Calculated properties

- HfZr2TiO8 [P-42m]: HSE06 computed smallest direct gap 5.135 eV